Calculated properties

Q: What does r²SCAN give for a neutral Sn vacancy in AgGa6Sn in P4/mmm (32-atom cell)?
A: The density of states within about 0.4 eV of the Fermi level is 0.373 states/eV per atom.

Task: estimate the OFR2 result for Y2HfIr3 in P4/mmm, no. 123.
Answer: density of states within about 0.4 eV of the Fermi level 0.506 states/eV per atom

Task: estimate the r2SCAN+SOC result for a Zr_Ti center in Ti2Ni3Si4 in P21/c, no. 14 (substitution level 1/8).
Answer: density of states within about 0.4 eV of the Fermi level 0.432 states/eV per atom

Task: estimate the HSE result for La6InAu11Ag3Ga9 in C222.
Answer: density of states within about 0.4 eV of the Fermi level 0.441 states/eV per atom

Task: estimate the r2SCAN+SOC result for a neutral Cu interstitial in SrPtCuAs2 in P4/nmm (30-atom cell).
Answer: density of states within about 0.4 eV of the Fermi level 0.250 states/eV per atom

Task: estimate the r²SCAN result for Hf substituting for Zr (14-fold site) in Zr6TiBi2 in P-62m (16.7% Hf).
Answer: density of states within about 0.4 eV of the Fermi level 0.714 states/eV per atom

Task: estimate the r²SCAN result for Hf substituting for Sc (14-fold site) in Sc4RuInGa2 in R-3m (1 in 16).
Answer: density of states within about 0.4 eV of the Fermi level 0.429 states/eV per atom

Q: What does r2SCAN-L give for V6CrGe in Pm-3, no. 200?
A: The density of states within about 0.4 eV of the Fermi level is 0.957 states/eV per atom.

Q: What does HSEsol give for Sr7Au3 in P63mc?
A: The density of states within about 0.4 eV of the Fermi level is 0.648 states/eV per atom.

Task: estimate the BEEF-vdW result for a V_Ca (q = 0) center in ordered Sr0.5Ca0.5Ag in Pmma, no. 51 (cell size N_atoms = 32).
Answer: density of states within about 0.4 eV of the Fermi level 0.566 states/eV per atom

Q: What does optB86b-vdW give for Zr4RuN2 in Cmcm, no. 63?
A: The density of states within about 0.4 eV of the Fermi level is 0.514 states/eV per atom.

Q: What does OFR2 give for Ir2RhAl3 in P4/mmm, no. 123?
A: The density of states within about 0.4 eV of the Fermi level is 0.299 states/eV per atom.

Q: What does r²SCAN give for Y5Rh2Ag in Fmmm, no. 69?
A: The density of states within about 0.4 eV of the Fermi level is 0.846 states/eV per atom.

Q: What does HSE12 give for a neutral In interstitial in Zr2Rh2In in P4/mbm (30-atom cell)?
A: The density of states within about 0.4 eV of the Fermi level is 0.454 states/eV per atom.

Task: estimate the GGA-PBEsol result for a B_C center in V4Au2CN in P-3m1, no. 164 (substitution level 1/4).
Answer: density of states within about 0.4 eV of the Fermi level 0.659 states/eV per atom

Q: What does r²SCAN give for NpTe in Fm-3m, no. 225?
A: The density of states within about 0.4 eV of the Fermi level is 1.673 states/eV per atom, the spin polarisation near the Fermi level is 73.97 % and the largest spin moment on one atom is 4.110 μB.

Task: estimate the r2SCAN+SOC result for a Sn_Al center in ZrNb2Al in P4/mmm, no. 123 (substitution level 1/8).
Answer: density of states within about 0.4 eV of the Fermi level 0.873 states/eV per atom

Task: estimate the AM05 result for AuAg14Zn in Amm2, no. 38.
Answer: density of states within about 0.4 eV of the Fermi level 0.250 states/eV per atom

Task: estimate the HSE result for CuSbAs2 in I-42d.
Answer: density of states within about 0.4 eV of the Fermi level 0.066 states/eV per atom

Q: What does vdW-DF give for 2H-TaSe2?
A: The density of states within about 0.4 eV of the Fermi level is 0.675 states/eV per atom.

Q: What does r²SCAN give for an O_i (q = 0) center in Ta3Si2 in P4/mbm, no. 127 (cell size N_atoms = 30)?
A: The density of states within about 0.4 eV of the Fermi level is 0.483 states/eV per atom.

Task: estimate the r2SCAN+D3(BJ) result for Nb2MoWSe8 in Pmm2, no. 25.
Answer: density of states within about 0.4 eV of the Fermi level 0.476 states/eV per atom, shear modulus (Hill average) 30.92 GPa, Young's modulus (Hill average) 76.85 GPa, energy of mixing from NbMoSe4 and NbWSe4 in the Pmma structure -0.120 meV/atom and Poisson's ratio (Hill average) 0.243

Task: estimate the AM05 result for Mo2P in I4/mcm, no. 140.
Answer: density of states within about 0.4 eV of the Fermi level 0.726 states/eV per atom

Q: What does HSEsol give for a Pd_Ca (q = 0) center in Ca2PdNi3As4 in P-4m2, no. 115 (cell size N_atoms = 30)?
A: The density of states within about 0.4 eV of the Fermi level is 0.426 states/eV per atom.